First-principles data

## gas-phase dissociative electron attachment e⁻ + MoCl3(NCMe)2 → MoCl2(NCMe)2⁻ + Cl, NCMe: acetonitrile
r2SCAN-D4//ωB97X-D3(BJ) results
remark: not checked against measurements; a ground state's spin is unsure
thermochemical threshold E_th(0 K): 2.84 eV

## melt-quenched amorphous InGaZnO4 (quench rate 270 K/ps), O atom (neighbours Ga at 1.89 Å (which has 5 O), Zn at 2.20 Å (4 O), In at 2.20 Å (6 O), In at 2.21 Å (5 O), Zn at 2.47 Å (4 O); 2.78 Å from the defect) at an O vacancy holding one H (charge +1; as H on metal; the missing O was bonded to 2 In and 2 Zn; nearest metals Zn at 1.7 Å, Zn at 2.0 Å, In at 2.1 Å, In at 3.0 Å and In at 3.5 Å)
LAK on r2SCAN geometries results
remark: such values missed their lab check; a learned potential made the glass
C_Q (e²qQ/h) of ¹⁷O: -1.51 MHz
asymmetry parameter η of the electric field gradient tensor: 0.53

## θ-Al2O3 [C2/m], N on O's site, charge 0, spin 1/2, on the O site with 3 Al at a mean 1.79 Å, about Cs symmetry, nucleus: O with 3 Al at 1.75 to 1.88 Å, 2.76 Å from the atom with the most spin, mean of 2 alike
hybrid DFT (HSE06) results
¹⁷O isotropic hyperfine coupling constant: -1.73 MHz
anisotropic ¹⁷O hyperfine coupling constant b (A∥ = a + 2b): -2.31 MHz
¹⁷O C_Q: 2.97 MHz
η_Q: 0.15
∫(ρ↑ − ρ↓) dV over the atom's Voronoi cell: 0.011 electrons
site-projected net spin of p character (PAW sphere): 0.009 electrons

## gaseous MoSCl3⁺, cation of: trichlorosulfidomolybdenum
ωB97M-V//ωB97X-D3(BJ) results
multiplicity of the electronic ground state: 1